DFT results

cubic niobium-three-tin, Cr_{Nb}, on 1 of 24 sublattice sites by DFT-r2SCAN => density of electronic states g(E) within roughly 0.4 eV on either side of the Fermi level 0.989 states/eV per atom, degree of spin polarisation around E_F -10.33 %, total spin moment m_s of the cell 4.359 Bohr magnetons, maximum atom-resolved spin moment 2.808 Bohr magnetons
ZrTaRu(110) surface (I4mm, No. 107), d_slab = 11.3 Å by rev-vdW-DF2 (remark: doubtful: it includes the strain energy of another functional's geometry) => γ_surf 2.43 J/m^2
orthorhombic zinc silicon nitride (Pna21, No. 33), Sb_{Zn}, on 1 of 8 sublattice sites by r2SCAN+D4 => calculated highest occupied to lowest unoccupied eigenvalue gap 0.827 eV
InAl7As7Sb (Cm), Sn substituting for As (site 1 of 7), 1 in 21 by DFT-PBEsol => energy of substitution 2.14 eV
ordered In0.375Ga0.625P (Cm, No. 8), P_{Ga}^× (site 2 of 5), 48-atom simulation cell by DFT-r2SCAN => average outward movement of the atoms coordinating the defect site 0.043 Å, maximum atomic displacement in the host lattice 0.162 Å
Zr2Nb2WC5 (Cm, No. 8), V_{C}^× (site 2 of 5), 30-site supercell, all Δμ = 0 relative to the elemental phases by MACE-MPA-0 (machine-learned potential) => E_f 0.35 eV
gold(III) phosphate (I-4, No. 82) by HSE06+BSE => exciton binding energy (lowest direct state) 1.435 eV, lowest optically allowed excitonic transition energy 1.985 eV
CsMg4SbBi2 (P4/mmm, No. 123), Cs_{i}^×, 32-site supercell, all Δμ = 0 relative to the elemental phases by DFT-HSE06 (remark: doubtful: it includes the strain energy of another functional's geometry) => E_f 3.25 eV
CaZnPH(11-20) surface (P63mc, No. 186), d_slab = 7.9 Å by HISS => EA 2.28 eV
WReSe2S2, isolated sheet by TASK => work function φ 4.07 eV
LiSr4Ta2NbO12 (I4/mmm, No. 139) by DFT-r2SCAN => formation energy -3.19 eV/atom
MgLaRu2Ge2 (P4mm), Ni substituting for Ru, 1 in 8 by DFT-r2SCAN => density of electronic states g(E) within roughly 0.4 eV on either side of the Fermi level 0.459 states/eV per atom
Cd2Hg3STe4 (Cm, No. 8) by DFT-PBEsol => polycrystalline shear modulus in the Voigt-Reuss-Hill approximation 14.23 GPa, Young's modulus (Voigt–Reuss–Hill average) 38.50 GPa, VRH Poisson's ratio 0.353, longitudinal sound velocity v_l (polycrystalline) 2.984 km s⁻¹, transverse elastic wave velocity in the polycrystal 1.422 km s⁻¹, θ_D^el 149.5 K
CaPtH4(100) surface (Immm, No. 71), d_slab = 5.8 Å by HISS+SOC => ionization potential (IP) 5.68 eV
SrAg5In(100) surface (I-4m2, No. 119), d_slab = 10.8 Å by DFT-HSE06 => work function φ 3.89 eV
BaSr2FeO5, (010)-cut slab, slab thickness of about 12 Å, surface indexed in the ordered cell by DFT-HSE06 => magnetic moment per atom 0.44 Bohr magnetons per atom
ScIBr (P21/m, No. 11), isolated sheet, 2 monolayers by HSE06+D3(BJ) => work function φ 3.17 eV
ZrSnS3Se (Pmn21, No. 31) by r2SCAN+D3(BJ) => average electron effective mass 0.50 mₑ
Pd2CuIn (P4/mmm, No. 123), Cu_{Pd}^×, 32-site supercell, all Δμ = 0 relative to the elemental phases by PET-OMAD-S (machine-learned potential) => E_f 0.85 eV
CdZn6Te7 (R3m, No. 160), V_{Te}^× (site 5 of 7), 42-site supercell, all Δμ = 0 relative to the elemental phases by DFT-HSE06 => E_f 3.30 eV
BaPb3Ca4Te8 (I4/mmm, No. 139) by B3PW91 => calculated E_gap 2.09 eV
YAu3 (Pmmn) by LDA (VWN) => calculated E_gap 0.00 eV
Fe5Ga(100) surface (C2/m, No. 12), d_slab = 10.4 Å by DFT-HSE06 (remark: doubtful: it includes the strain energy of another functional's geometry) => γ_surf 2.09 J/m^2
NaPt3O4 (Pm-3n, No. 223), C_{O}, on 1 of 16 sublattice sites by DFT-HSE06 => density of electronic states g(E) within roughly 0.4 eV on either side of the Fermi level 0.115 states/eV per atom
Na3Li2RuO4 (C2, No. 5) by DFT-HSE06 => maximum atom-resolved spin moment 2.332 Bohr magnetons
Pd3Ni4 (R3m, No. 160) by DFT-PBEsol => a 2.625 Å, length of lattice vector c 43.69 Å
Ga7PAs4Sb2 (C2) by PBEsol+D3 => calculated highest occupied to lowest unoccupied eigenvalue gap 0.118 eV
Sr8Sb5Te (I-4), Ca substituting for Sr (site 1 of 2), 1 in 16 by DFT-HSE06 (remark: doubtful: it includes the strain energy of another functional's geometry) => energy of substitution 0.18 eV
RuIn3(100) surface (Pnma, No. 62), d_slab = 10.9 Å by vdW-DF2 (remark: doubtful: it includes the strain energy of another functional's geometry) => γ_surf 0.60 J/m^2
Mg2Pb3S3Se2 (R3m) by DFT-r2SCAN => harmonic average of the effective mass of holes over crystal directions 0.264 mₑ
TiVB2 (Pm, No. 6) by PBEsol+DMFT => maximum PM-phase persistent d-shell moment 0.158 Bohr magnetons, largest instantaneous d-electron local moment 1.798 Bohr magnetons, mass enhancement m*/m 1.185
anatase titanium(IV) oxide (I41/amd, No. 141), Pt_{Ti}, on 1 of 10 sublattice sites by DFT-r2SCAN => energy of substitution 9.23 eV